Calculated properties

compound & space group & system & functional & remark & result \\
\hline
intermetallic NiAl & Pm-3m & step (edge ∥ [011]) on the (100) surface (Al termination), unreconstructed, one layer high, from the vicinal (2 -1 1) surface with terraces 4.0 Å wide, third lowest-energy edge termination in PBEsol at midway chemical potentials, whose least coordinated atom is Al with 4 neighbours, with 1 more Al atom per period than the crystal and its terraces would have, for the Al atom with 13 neighbours within 2.98 Å & DFT-PBEsol & - & displacement u_⊥ from the bulk lattice site (normal to the vicinal plane, positive outwards) 0.05 Å; average change from bulk in the lengths of bonds to neighboring atoms 0.1 % \\
Ru & P63/mmc & (10-11) face, 16.4 Å thick slab, relaxed (1×1) surface, cleaved between atomic layers 1.71 Å apart, Ru atom 2.26 Å below the topmost atom & DFT-r2SCAN & - & atomic displacement along the outward surface normal from the bulk-truncated position 0.03 Å; in-plane displacement from the bulk position 0.00 Å; partial charge from Bader analysis 0.06 e; shortest Ru-Ru interatomic distance 2.521 Å \\
Cu & Fm-3m & kink in the A step (close-packed, with a square microfacet) on the (111) surface, unreconstructed, from the vicinal (9 7 13) surface with kinks 6.3 Å apart and terraces 8.5 Å wide, for the Cu atom with 11 neighbours within 3.03 Å & DFT-PBEsol & - & displacement u_⊥ from the bulk lattice site (normal to the vicinal plane, positive outwards) 0.03 Å; average change from bulk in the lengths of bonds to neighboring atoms -0.2 %; occupied d-band center relative to the Fermi level -2.82 eV \\
molybdenum silicide (MoSi2) & I4/mmm & (111) face, C11b structure, 16.3 Å slab, Si-terminated on both sides, cleaved at the 0.37 Å interlayer spacing, relaxed in a 1×1 cell, Mo atom 0.53 Å below the topmost atom & DFT-r2SCAN & - & atomic displacement along the outward surface normal from the bulk-truncated position -0.09 Å; in-plane displacement from the bulk position 0.03 Å; partial charge from Bader analysis 0.16 e; shortest molybdenum-silicon distance 2.449 Å \\
zirconium carbide (ZrC) & Fm-3m & (211) face, 15.4 Å slab, relaxed in the 1×1 cell, a cut that shares one atomic plane's atoms between the two sides, with C outermost on one side and Zr on the other, on the side cut with Zr outermost, for the Zr atom 0.92 Å below the outermost atom & DFT-r2SCAN & may depend on the slab's thickness; a molecule has left the face, so the crystal has begun to decompose; r2SCAN probably overstates the clean faces' magnetism & atomic displacement along the outward surface normal from the bulk-truncated position -0.13 Å; in-plane displacement from the bulk position 0.05 Å; partial charge from Bader analysis 1.29 e; shortest zirconium-carbon distance 2.186 Å; local magnetic moment 0.30 Bohr magnetons \\
tungsten silicide (WSi2) & I4/mmm & (101) face, C11b structure type, 17.8 Å slab optimized with 1×1 in-plane periodicity, bulk cut between planes spaced 0.98 Å to expose silicon on each face, silicon atom 1.83 Å deeper than the outermost atom & DFT-r2SCAN & - & atomic displacement along the outward surface normal from the bulk-truncated position 0.05 Å; in-plane displacement from the bulk position 0.04 Å; partial charge from Bader analysis -0.07 e; shortest Si-Si interatomic distance 2.523 Å \\
RuAl & Pm-3m & step along [1-11] on the (110) surface, unreconstructed, one layer high, from the vicinal (6 5 -1) surface with terraces 13.4 Å wide, for the Ru atom with 8 neighbours within 3.09 Å & DFT-PBEsol & - & displacement u_⊥ from the bulk lattice site (normal to the vicinal plane, positive outwards) -0.18 Å; average change from bulk in the lengths of bonds to neighboring atoms -2.7 %; occupied d-band center relative to the Fermi level -1.84 eV \\
NiSi2 & - & B step (close-packed, with a triangular microfacet) on the (111) surface, fluorite structure, unreconstructed, terrace ending in a whole Si-Ni-Si layer, one layer high, from the vicinal (221) surface with terraces 11.0 Å wide, second lowest-energy edge termination in PBEsol at midway chemical potentials, whose least coordinated atom is Ni with 4 neighbours, with 1 fewer Si atom per period than the crystal and its terraces would have, for the Ni atom with 7 neighbours within 2.80 Å & DFT-PBEsol & - & displacement u_⊥ from the bulk lattice site (normal to the vicinal plane, positive outwards) 0.02 Å; average change from bulk in the lengths of bonds to neighboring atoms -0.2 %; occupied d-band center relative to the Fermi level -3.15 eV \\